DFT results

* CdHgZn2Te2Se2 (Pm): DFT (PBEsol) formation energy from the elements -0.38 eV per atom
* Cu2FeSc8 (C2/m): MACE-MPA-0 (machine-learned potential) formation energy from the elements -0.15 eV per atom
* Ir7Ru9 (P3m1): DFT-LDA (remark: doubtful: it includes the strain energy of another functional's geometry) formation energy from the elements 0.00 eV per atom
* Au8CuSn2 (C2/m): HSE06 hybrid DFT formation energy from the elements -0.03 eV per atom
* B3W4 (C2/m): HSE06 hybrid DFT (remark: doubtful: it includes the strain energy of another functional's geometry) formation energy from the elements -0.22 eV per atom
* Al8C2OS7 (Cm): r2SCAN meta-GGA formation energy from the elements -1.08 eV per atom
* Ag2GeMgO4 (I-4): DFT-LDA formation energy from the elements -1.54 eV per atom
* Ag8Sn3 (C2/m): PET-MAD-S 1.6 (machine-learned potential) formation energy from the elements 0.05 eV per atom
* Co3V (P6_3/mmc): DFT (PBEsol) formation energy from the elements -0.23 eV per atom
* NbTi2Mo2S10 (Cm), sheet, 1 layer: r²SCAN+D3(BJ)-ATM (remark: doubtful: it includes the strain energy of another functional's geometry) formation energy from the elements -1.13 eV per atom
* AuCu3Sn4Sr2 (P1): WC (remark: doubtful: it includes the strain energy of another functional's geometry) formation energy from the elements -0.41 eV per atom
* YTi2S4I (P4/mmm): DFT (PBEsol) formation energy from the elements -1.37 eV per atom
* BeHg4Se5 (I-4): r2SCAN meta-GGA formation energy from the elements -0.37 eV per atom
* RuIr2Co (P4/mmm): MACE-MPA-0 (machine-learned potential) formation energy from the elements 0.01 eV per atom
* fergusonite lutetium niobate (C2/c): SCAN+rVV10 (remark: doubtful: it includes the strain energy of another functional's geometry) formation energy from the elements -3.54 eV per atom
* ClH2HoO2 (P2_1/m): r2SCAN meta-GGA formation energy from the elements -2.33 eV per atom
* Cs3Na3As2 (R-3m): r²SCAN-L (remark: doubtful: it includes the strain energy of another functional's geometry) formation energy from the elements -0.44 eV per atom
* CaLa4Y (P4/mmm): PET-MAD-S 1.6 (machine-learned potential) formation energy from the elements 0.01 eV per atom
* FrAgSnF6 (P312): SOGGA formation energy from the elements -2.25 eV per atom
* Al5Ti4 (I4/mmm): HSE06 hybrid DFT (remark: doubtful: it includes the strain energy of another functional's geometry) formation energy from the elements -0.39 eV per atom
* Pd9GaSn2 (P4/mmm): optB88-vdW formation energy from the elements -0.38 eV per atom
* Hf2S3Se3Zr (Cm): r2SCAN meta-GGA (remark: doubtful: it includes the strain energy of another functional's geometry) formation energy from the elements -1.70 eV per atom
* LaAg8Zn4 (I4/mmm): r²SCAN+rVV10+SOC (remark: doubtful: it includes the strain energy of another functional's geometry) formation energy from the elements -0.15 eV per atom
* Au3Ga2Pd3Sr2 (C2/m): SCAN (remark: doubtful: it includes the strain energy of another functional's geometry) formation energy from the elements -0.71 eV per atom
* cadmium sulfide (P4_2/mnm): optB88-vdW (remark: doubtful: it includes the strain energy of another functional's geometry) formation energy from the elements -0.74 eV per atom; vs observed: CdS (hexagonal, P63mc): formation enthalpy = -161.9 kJ/mol
* Cd2CsNaSb2 (P-3m1): DFT-LDA (remark: doubtful: it includes the strain energy of another functional's geometry) formation energy from the elements -0.39 eV per atom
* GeSn4Te5 (I4): DFT-LDA (remark: doubtful: it includes the strain energy of another functional's geometry) formation energy from the elements -0.19 eV per atom
* Li2O12Ru3Sc2Ti (P1): r2SCAN meta-GGA formation energy from the elements -2.33 eV per atom
* BeCdSe2 (Pmc2_1): HSE06 hybrid DFT formation energy from the elements -0.79 eV per atom
* AlMnV4 (P4/mmm): r²SCAN+rVV10 formation energy from the elements -0.09 eV per atom
* NbSi4Ti4V (P4/m): revTPSS (remark: doubtful: it includes the strain energy of another functional's geometry) formation energy from the elements -0.83 eV per atom
* MgNiY2 (P4/mmm): HSE06 hybrid DFT formation energy from the elements -0.25 eV per atom